Simulation summary

Compound; Space group; System; Method; Remark; Result
zinc-blende GaAs; -; Ga–Zn complex (Ga_{As}–Zn_{Ga}), charge 0, spin 1/2, about Cs symmetry, nucleus: As with 4 Ga at 2.46 to 2.48 Å, 3.77 Å from the atom with the most spin, mean of 2 alike; HSE06; probably depends on the cell's size; "⁷⁵As nuclear quadrupole coupling constant 22.8 MHz; EFG asymmetry parameter η 0.45; spin density integrated over the atom's Voronoi cell 0.030 electrons; site-projected net spin of s character (PAW sphere) 0.001 electrons; p-orbital spin population in the atom's PAW sphere 0.016 electrons; d contribution to the site's PAW-sphere spin magnetisation 0.001 electrons"
amorphous ternary oxide containing indium and zinc in a mole ratio of 2 to 1; -; "O atom (bonded to 3 In and 1 Zn; 3.57 Å from the defect) at an O vacancy (charge 0; the missing O was bonded to 1 In and 3 Zn; nearest metals Zn at 1.9 Å, In at 2.2 Å, Zn at 2.3 Å, Zn at 2.3 Å and In at 3.3 Å)"; LAK on r2SCAN geometries; "such values missed their lab check; a learned potential made the glass; includes a lasting rearrangement of the glass; the sign means little, as η is near 1"; C_Q(¹⁷O) 1.26 MHz
monoclinic Ga2O3; -; Ga-site Li (Li_{Ga}), charge -1, spin 1/2, on the Ga site with 4 O at a mean 1.84 Å, about Cs symmetry, nucleus: O with 2 Ga at 1.78 to 1.84 Å and 1 Li at 1.83 Å, 2.94 Å from the atom with the most spin, mean of 2 alike; PBEsol on HSE06 geometries; -; "isotropic ¹⁷O HFCC -5.70 MHz; anisotropic part b of the ¹⁷O hyperfine interaction (A∥ = a_iso + 2b) -16.8 MHz; C_Q(¹⁷O) -4.87 MHz; spin density integrated over the atom's Voronoi cell 0.112 electrons"
a-In–Ga–Zn–O with cation ratio In:Ga:Zn = 2:3:1; -; "In atom (neighbours O at 2.06, 2.19, 2.21 and 2.39 Å; H at 1.77 Å; nearest metal Zn at 3.18 Å; 1.72 Å from the defect) at an O vacancy holding one H (charge +1; as H on metal; the missing O was bonded to 1 In, 1 Ga and 1 Zn; nearest metals In at 1.7 Å, Zn at 2.1 Å, Ga at 2.4 Å, In at 3.2 Å and In at 3.4 Å)"; LAK on r2SCAN geometries; "such values missed their lab check, which had only other elements; a learned potential made the glass; includes a lasting rearrangement of the glass"; "C_Q(¹¹⁵In) -365 MHz; EFG asymmetry parameter η 0.49"
unmodified AlN (10-10) surface; -; ordered monolayer of the phosphonic acid C18H39O3P (R-PO(OH)2 → RPO3H* + H*, R = octadecyl, H* on a surface anion), coverage 2.59 molecules nm⁻², 2 per surface cell; r2SCAN+rVV10 on rev-vdW-DF2 geometries; "not checked against measurements; protons moved, so the layer isn't quite the equation's product"; monolayer formation energy per molecule from the uncoated substrate and the vapor (negative values favorable) -8.18 eV
zincite (ZnO); -; Zn-site Ir (Ir_{Zn}), charge +2, spin 1/2, about Cs symmetry, nucleus: O with 1 Ir at 1.94 Å and 3 Zn at 2.01 to 2.10 Å, 1.94 Å from the atom with the most spin, mean of 2 alike; PBEsol on HSE06 geometries; sensitive to the k-mesh; "isotropic ¹⁷O HFCC -37.0 MHz; anisotropic part b of the ¹⁷O hyperfine interaction (A∥ = a_iso + 2b) -15.6 MHz; C_Q(¹⁷O) -6.04 MHz; spin density integrated over the atom's Voronoi cell 0.096 electrons"
CH4 adsorbate on monoclinic ZrO2(001) bearing 7.5 bridging F per nm² from fluorination; -; not dissociated, surface concentration 0.93E14 cm-2; r2SCAN+rVV10; not checked against measurements; binding energy to the surface (negative if bound) -0.28 eV
reaction HI* → H* + I* on Ru(0001) precovered with 1.9 (EtCp) per nm²; -; lateral cell area: 1.59 nm²; optB88-vdW//rev-vdW-DF2; not checked against measurements; ΔE_rxn (species adsorbed separately) -2.31 eV
InGaZnO4; P2/m; Hf–Zn complex (Hf_{In}–Zn_{Ga}), Ga and Zn ordered in rows, charge +1, spin 1/2, on the In site with 6 O at a mean 2.19 Å, about Cs symmetry, nucleus: Ga with 5 O at 1.88 to 1.99 Å, 1.94 Å from the atom with the most spin; DD-PBE0 on HSE06 geometries; -; "⁶⁹Ga nuclear quadrupole coupling eQV_zz/h 24.2 MHz; spin density integrated over the atom's Voronoi cell -0.010 electrons"
MoI4_ad on the Si termination of tetragonal MoSi2(112) already bearing H adatoms at an areal density of 7.3 nm⁻²; -; lateral cell area: 1.24 nm²; optB88-vdW//rev-vdW-DF2; "the same calculation in rev-vdW-DF2 missed its lab check on clean surfaces; the surface itself rearranges; the layer rearranges into a higher form than its reference, and a lower one may exist; it may split as it lands"; ΔE_ads (negative for stable adsorption) -1.96 eV
GaP; F-43m; P knock-on, individual trajectory, 144-atom cell, T = 0 K, struck atom bound to 4 Ga atoms and given 11.9 eV of kinetic energy, directed about 3° from [111] and 68° from the direction of a bonding partner, Ga atom 4.0 Å forward along the recoil axis at a lateral offset of 2.0 Å; r2SCAN molecular dynamics; -; "E_kin of the PKA at 38.09 fs 2.25 eV; E_kin of the PKA at 57.17 fs 0.85 eV; E_kin of the PKA at 87.17 fs 0.67 eV; E_kin of the PKA at 128.91 fs 0.22 eV; E_kin of the PKA at 196.74 fs 0.12 eV; E_kin of the PKA at 290.66 fs 0.14 eV"
(Sb, Li) co-doped rutile TiO2 with 3 Sb and 1 Li on Ti sites in 16 formula units; -; lowest-energy config. found, stress σ = 0, s.g. C2; HSE06 on r2SCAN+rVV10 geometries; "not checked against measurements; the rutile cell can't hold a distortion that may lower it"; calculated E_gap 3.51 eV